1. PrCuGa3 (space group I4mm): r2SCAN 4p orbital population per Ga atom (occupied states) 2.2, Ga 4p-band center vs. E_F (occupied states) -3.24 eV
2. Sc2HfNi9 (space group P6_3/mmc): r2SCAN 3d orbital population per Sc atom (occupied states) 2.0, Sc 3d-band center vs. E_F (occupied states) -2.40 eV, 5d orbital population per Hf atom (occupied states) 3.0, Hf 5d-band center vs. E_F (occupied states) -2.82 eV, 3d orbital population per Ni atom (occupied states) 8.8, Ni 3d-band center vs. E_F (occupied states) -2.11 eV
3. V11Fe (space group Immm): r2SCAN 3d orbital population per V atom (occupied states) 4.0, V 3d-band center vs. E_F (occupied states) -1.47 eV, 3d orbital population per Fe atom (occupied states) 6.8, Fe 3d-band center vs. E_F (occupied states) -2.26 eV
4. Ba2Sn3Bi4 (space group P-1): r²SCAN+rVV10 6s orbital population per Bi atom (occupied states) 1.8, Bi 6s-band center vs. E_F (occupied states) -10.62 eV, 6p orbital population per Bi atom (occupied states) 3.5, Bi 6p-band center vs. E_F (occupied states) -2.11 eV
5. Rb4CaZn3F12 (space group Im-3m): r2SCAN 4p orbital population per Rb atom (occupied states) 6.0, centroid of the occupied Rb 4p PDOS (E_VBM = 0) -7.85 eV, 3d orbital population per Zn atom (occupied states) 10, centroid of the occupied Zn 3d PDOS (E_VBM = 0) -3.16 eV, 2p orbital population per F atom (occupied states) 5.8, centroid of the occupied F 2p PDOS (E_VBM = 0) -2.35 eV
6. RhV2S6 (space group C2/m): r²SCAN+rVV10 4d orbital population per Rh atom (occupied states) 7.9, Rh 4d-band center vs. E_F (occupied states) -2.44 eV, 3d orbital population per V atom (occupied states) 3.8, V 3d-band center vs. E_F (occupied states) -2.62 eV, 3p orbital population per S atom (occupied states) 4.3, S 3p-band center vs. E_F (occupied states) -3.35 eV
7. lithium fluoride (LiF): r2SCAN 2p orbital population per F atom (occupied states) 5.8, centroid of the occupied F 2p PDOS (E_VBM = 0) -1.16 eV
8. Cs2KSmCl6 (space group Fm-3m): r²SCAN+rVV10 5p orbital population per Cs atom (occupied states) 6.0, centroid of the occupied Cs 5p PDOS (E_VBM = 0) -6.08 eV, 3p orbital population per K atom (occupied states) 6.0, centroid of the occupied K 3p PDOS (E_VBM = 0) -10.51 eV, 5d orbital population per Sm atom (occupied states) 1.7, 3p orbital population per Cl atom (occupied states) 5.6
9. Ni2AuIn (space group Fm-3m): r2SCAN 3d orbital population per Ni atom (occupied states) 9.0, Ni 3d-band center vs. E_F (occupied states) -1.39 eV, 5d orbital population per Au atom (occupied states) 9.6, Au 5d-band center vs. E_F (occupied states) -5.06 eV, 5s orbital population per In atom (occupied states) 1.3, In 5s-band center vs. E_F (occupied states) -6.58 eV
10. VFePd6 (space group P4/mmm): r2SCAN 3d orbital population per V atom (occupied states) 3.6, V 3d-band center vs. E_F (occupied states) -1.92 eV, 3d orbital population per Fe atom (occupied states) 6.3, Fe 3d-band center vs. E_F (occupied states) -4.14 eV, 4d orbital population per Pd atom (occupied states) 9.3, Pd 4d-band center vs. E_F (occupied states) -3.00 eV
11. Ta3AsTe3 (space group P6_3/m): r2SCAN 5s orbital population per Te atom (occupied states) 1.8, Te 5s-band center vs. E_F (occupied states) -12.12 eV, 5p orbital population per Te atom (occupied states) 4.2, Te 5p-band center vs. E_F (occupied states) -3.90 eV
12. CaYAuGa (space group P4mm): r2SCAN 4p orbital population per Ga atom (occupied states) 2.6, Ga 4p-band center vs. E_F (occupied states) -1.72 eV
13. La2Rh3Ir3B4 (space group P2/m): r2SCAN 5d orbital population per La atom (occupied states) 2.1, La 5d-band center vs. E_F (occupied states) -3.41 eV, 4f orbital population per La atom (occupied states) 0.3, La 4f-band center vs. E_F (occupied states) -2.36 eV, 4d orbital population per Rh atom (occupied states) 8.1, Rh 4d-band center vs. E_F (occupied states) -3.19 eV
14. Tb2O(SeO3)2 (space group P42/ncm): r2SCAN 5d orbital population per Tb atom (occupied states) 1.2, centroid of the occupied Tb 5d PDOS (E_VBM = 0) -3.27 eV, 4p orbital population per Se atom (occupied states) 2.1, centroid of the occupied Se 4p PDOS (E_VBM = 0) -5.29 eV, 2p orbital population per O atom (occupied states) 4.9, centroid of the occupied O 2p PDOS (E_VBM = 0) -2.83 eV
15. FeSb3(PO4)6 (space group R3): r²SCAN+U 3d orbital population per Fe atom (occupied states) 5.5, centroid of the occupied Fe 3d PDOS (E_VBM = 0) -5.21 eV, 5s orbital population per Sb atom (occupied states) 0.7, centroid of the occupied Sb 5s PDOS (E_VBM = 0) -10.32 eV, 5p orbital population per Sb atom (occupied states) 1.1, centroid of the occupied Sb 5p PDOS (E_VBM = 0) -6.95 eV
16. La3RhPd (space group P2_1/c): r2SCAN 4d orbital population per Pd atom (occupied states) 9.2, Pd 4d-band center vs. E_F (occupied states) -3.57 eV